crystal & space group & case & functional & remark & result \\
\hline
product complex for the gas-phase ligand-exchange reaction WBr5 + Al(C2H5)3 → W(C2H5)Br4 + Al(C2H5)2Br & - & spin multiplicity 2 & ωB97X-D3(BJ) & - & distance between the Al and Br atoms that become bonded in the reaction 2.43 Å; Mayer bond order (MBO) of the Al–Br bond created during the reaction 0.63 \\
beta-Ga$_2$O$_3$ & - & substitutional Os on the Ga site (Os$_{\mathrm{Ga}}$), charge +2, spin 3/2, on the Ga site with 6 O at a mean 2.00 Å, about Cs symmetry, nucleus: O with 2 Ga at 1.89 Å and 1 Os at 1.94 Å, 1.94 Å from the atom with the most spin & HSE06 & - & principal component of A(¹⁷O) with the smallest absolute value -1.29 MHz; ¹⁷O principal hyperfine coupling constant (middle by magnitude) 4.38 MHz; ¹⁷O HFC principal value A$_{ii}$ (greatest in magnitude) -13.7 MHz; core-polarization contribution to the ¹⁷O isotropic hyperfine coupling constant 5.73 MHz \\
a-In-Zn-O (cation ratio In:Zn = 5:1) & - & O atom (of a hydroxyl; neighbours In at 2.24 Å (which has 6 O), In at 2.27 Å (6 O), In at 2.33 Å (6 O); H at 1.007 Å; 1.01 Å from the defect) at interstitial H (charge +1; as a hydroxyl; nearest metals Zn at 2.2 Å, In at 2.5 Å, In at 2.5 Å, Zn at 2.7 Å and In at 2.8 Å), 1 eV broadening, energy scale calibrated to ZnO's measured peak & r²SCAN with half a core hole & not checked against measurements; a learned potential made the glass & X-ray absorption cross-section σ at O K-edge peak 1 of 3 0.83 Mb; σ$_{peak}$ (O K-edge, 2nd of 3 peaks) 0.93 Mb; peak absorption cross section σ$_{peak}$ at the oxygen K edge (3rd peak out of 3) 1.46 Mb \\
ZnTe & F-43m & Si on Te's site & HSE06 & spin-orbit coupling matters here, and is left out; a charge may not be stable & trap level E$_t$ − E$_v$ (0/+1) 0.11 eV; trap depth E$_c$ − E$_t$ (0/+1) 2.22 eV \\
monoclinic HfO$_2$ & P2$_1$/c & substitutional Ta on the Hf site neighboring substitutional Lu on the Hf site (Ta$_{\mathrm{Hf}}$–Lu$_{\mathrm{Hf}}$), in its lowest form at each charge & HSE06 & the supercell may bias an open shell's anisotropy; not checked against measurements & sensitivity of the defect formation energy to biaxial tensile strain in the (001) plane, charge state +1, electron chemical potential at the VBM -27 meV/%; slope of defect formation energy vs. tensile strain, uniaxial stress along [100], charge +1, Fermi level at the valence band edge -3 meV/% \\
one adsorbed Ti atom on the bare (100) surface of TaC & - & - & r²SCAN+rVV10 & functionals disagree on its spin & nearest C neighbor distance in the transition-state geometry of the most favorable hop 1.99 Å; saddle-point height over the outermost atom of the clean surface, lowest-energy hopping path 1.81 Å; Bader partial charge at the lowest-barrier hop's transition state 0.79 e; adatom local spin magnetic moment, magnitude, by Hirshfeld analysis at the saddle of the minimum-barrier hop 0.65 μB \\
cubic Y2O3 & Ia-3 & Hf on Y's site next to interstitial O, charge 0, spin 1/2, on the Y site with 6 O at a mean 2.28 Å, about C1 symmetry, nucleus: O with 1 Hf at 2.11 Å, 1 O at 2.16 Å and 3 Y at 2.29 to 2.52 Å, part of the defect and with the most spin & HSE06 & this charge is never the stable one & a$_{iso}$(¹⁷O) -54.2 MHz; A$_{dip}$(¹⁷O) (A∥ = A$_{iso}$ + 2A_dip) -94.9 MHz; C$_Q$(¹⁷O) -10.7 MHz; EFG asymmetry parameter η 0.09; spin-up minus spin-down electron count in the atom's Voronoi cell 0.602 electrons; integrated s spin density inside the atomic PAW sphere 0.011 electrons \\
bare Mo(110) & - & reacted AlMeCl2 (split into CH3Al (on Mo) and 2 × Cl (on Mo)), coverage 0.89 per nm² & r²SCAN on r²SCAN+rVV10 geometries & other products may be lower & work function (WF) of the surface with the adsorbed species 4.46 eV \\
bare r-SnO$_2$(110) (rutile phase) & - & O atom (in C5HF6O2; bonded to C, and to Sn of the surface; one of 2 alike) of reacted hexafluoroacetylacetone (enol) (split into C5HF6O2 (on Sn) and H (on O)), coverage 0.78 per nm² & HSE06 ΔSCF on r²SCAN+rVV10 geometries & not checked against measurements; other products may be lower & O 1s XPS binding-energy shift relative to O bonded to C in gaseous 1,1,1,5,5,5-hexafluoro-2,4-pentanedione -0.61 eV \\
Mo$_2$C (molybdenum carbide) & Pbcn & vacancy-assisted Bi migration, on Mo's site, paired with a vacancy of Mo, axes a < c < b, rich limits set by the pure elements or spontaneous vacancies, ignoring other compounds & r2SCAN & this method missed its lab check; diffusion in real samples may be far faster & E$_a$ for diffusion, equilibrium c$_v$, Mo-rich 4.47 eV; E$_a$ for diffusion, equilibrium c$_v$, C-rich 4.22 eV \\
ZnO(0001) (wurtzite, hydroxylated, 5.6 bridging OH/nm²) & - & C atom (bonded to O, and to O and Zn of the surface) of intact adsorbed CO, coverage 0.92 per nm² & PBEsol ΔSCF on r²SCAN+rVV10 geometries & the slab has an unscreened polarization field; the slab's own field lowers the top's lines by roughly 0.2 eV against the substrate's; a bond of the surface opens & E$_B$(C 1s) (adsorbate-free surface E$_{vac}$ = 0, calibrated to one experimental line) 290.11 eV \\
polar orthorhombic (Pca21) HfO2 with Gd on 12.5% of the cation sites and compensating vacancies on 3.12% of the O sites & - & (111) film at -2% biaxial strain, one quasi-random Hf28Gd4O62 cell, uniform polarization reversal with oxygen crossing the cation planes, through Pbcm & PBEsol & the same calculation in r2SCAN+rVV10 missed its lab check; real films switch at far lower fields & intrinsic coercive field from max. dE/dP along the path, forward switching 20.5 MV/cm; intrinsic coercive field for backward switching, from the steepest slope of the energy path 28.1 MV/cm \\
complexation equilibrium VO$_2$(H$_3$PO$_4$)(H$_2$O)$_3$⁺ + H$_3$PO$_4$ = VO(H$_2$PO$_4$)(H$_3$PO$_4$)(OH)(H$_2$O)$_2$⁺ + H$_2$O in aqueous medium & - & ligand, in any protonation state: phosphate & r²SCAN-D4/SMD//B3LYP-D4 with 12 explicit outer waters & not checked against measurements, and ωB97M-V/SMD's mean absolute error on binding constants is 2.5 log units; a species often fell apart among outer waters & log10 equilibrium constant (25 °C) -0.7 \\
thermal ALD of CuAl on Al/Cu-terminated η2-CuAl(001) (axes b < c < a) from Cu(P(CH3)3)Cp, then Al(CH3)3, then H2 & - & doses: 10 Pa for 2 s then 100 Pa for 10 s then 100 Pa for 10 s, with 5 s purges & a mean-field microkinetic model on RPBE//rev-vdW-DF2 (worse than guessing on published processes) & this model missed its lab check; the precursor already loosens a ligand as it lands; the model has no sink for the precursor's carbon, so any that stays limits growth; saturation is unsure, as dense layers rebuild the surface; self-limited growth, off the film's composition, with solid C favoured; the amount may depend on the film's assumed reach & net growth per cycle of aluminum at a deposition temperature of 300 °C 1.2 atoms/nm²; net growth per cycle of copper at a deposition temperature of 300 °C 2.7 atoms/nm² \\
added fluorine atom in amorphous W$_{64}$B$_{20}$N$_{16}$ & - & in one cell, at the highest saddle of the easiest endless path, with nearby atoms W 2.02, W 2.07, W 2.31, W 2.41 Å away, without zero-point energy & r2SCAN & not checked against measurements; a cell of the glass isn't fully settled; the settled glass's own saddles weren't calculated, which makes the barrier unsure; a most stable site has a host atom moved to another place, and a lower one may have been missed; an unconverged hop may be higher; for H in metallic glasses such barriers are mostly above the measured ones; a learned potential made the glass & diffusion activation energy E$_D$ 2.71 eV \\
aqueous conversion of [Ti(H2PO4)(H2O)5]²⁺ (octahedral, doublet, ligand bound by 1 phosphoryl O, protonated at phosphoryl O ×2) to [Ti(H2PO4)(H2O)6]²⁺ (pentagonal bipyramidal, doublet, ligand bound by 1 phosphoryl O, protonated at phosphoryl O ×2) & - & balanced by liquid water; ligand, in any protonation state: phosphate & LC-ωPBE-D3(BJ)/SMD//B3LYP-D4 with no outer waters & not checked against measurements & change in standard Gibbs free energy at 25 °C 26.1 kJ/mol \\